At the r²SCAN+rVV10 level, a rearranged form of amorphous HfO2 with F, after adsorbing 0.8 HF per nm² (1.20 nm² cell) (remark: from a provisional projection; one patch of a glass that a learned potential made) shows a bond-averaged H-O ICOHP for added H atoms with O coordination number 1 of -9.46 eV and a mean hydrogen–oxygen bond order (ICOBI) for added hydrogen bound to 1 O of 0.79.
At the PBE0-D3(BJ) level, gaseous Ru(Me-amd)2 (Me-amd: N,N'-dimethylacetamidinato) shows a r(Ru-N) between the central atom and the ligand of 2.051 Å, a q(Ru) of the central atom, IAO of 0.67 e and a Bader charge of the central Ru atom of 0.97 e.
According to r2SCAN, an unsupported 1.82-nm-thick nanosheet with (100) faces, made of Ta (elemental tantalum) (Im-3m, No. 229) (11 atomic layers) (remark: this method missed its lab check on elements' work functions) has a work function Φ of 3.77 eV.
According to r²SCAN ΔSCF on r²SCAN+rVV10 geometries, a surface Ta atom (bonded to 5 O; 3.6 Å below the surface's top heavy atom; one of 4 alike) of amorphous Ta2O5 with 4.7 OH groups/nm² (remark: its lab check passed, but had no case like this; one small patch, and a learned potential made the glass; the surface is metastable, as it has a lower form; its calibration, in a metal, may not carry over; less sure for a transition metal in a compound) has a Ta 4f7/2 BE (vs. E_vac, one-point calibration to experiment) of 30.95 eV.
According to PW6B95-D3(BJ)//ωB97X-D3(BJ), the gas-phase protolysis Al(CH3CH(CH3)O)(CH3)2 + HCOOH → Al(HCOO)(CH3)2 + CH3CH(CH3)OH has a ΔH of reaction at 298 K of -68.5 kJ/mol.
At the HISS level, normal Al-O bond near the interface of a-Al2O3 on a-InGaZn4O7 (2.9 Å into the amorphous Al2O3 from interface 1, total charge 0, reaction: Al-O + H2O → Al-OH + H-O) (remark: one path at one site in one model; the bonds that change differ from those named; more than one step, with one saddle converged; not checked against measurements) shows an ETS − E(site⁰) − E(H2O, gas) of 1.62 eV.
According to r²SCAN+rVV10, the reaction Si2H6(g) → Si2H5* + H* (dissociative adsorption) at the two atoms of one dimer (bare Si and bare Si) on otherwise Cl-terminated Si(001)-(2×1) (2.36 nm² cell) has a ZPE(TS) − ZPE(adsorbed state) of -0.02 eV, a ZPE(TS) − ZPE(separated reactants) of 0.02 eV, a ZPE(adsorbed state before reaction) − ZPE(separated reactants) of 0.04 eV and a difference in zero-point energy between the product and the separated reactants (product minus reactants) of 0.07 eV.
At the transition-state theory with Eckart tunneling on ωB97M-V//ωB97X-D3(BJ) level, the gas-phase reaction HN(CH3)2 + SiH(NH2)3 → H2 + Si(NH2)3(N(CH3)2) (second reactant: a molecular model of a hydride on nitride; surface modeled: silicon nitride) (remark: not checked against measurements) shows a log₁₀ reaction probability per collision (100 °C, high-pressure limit) of -20.9, a log₁₀ reaction probability per collision (200 °C, high-pressure limit) of -18.0, a log₁₀ reaction probability per collision (300 °C, high-pressure limit) of -16.0 and a log₁₀ reaction probability per collision (400 °C, high-pressure limit) of -14.5.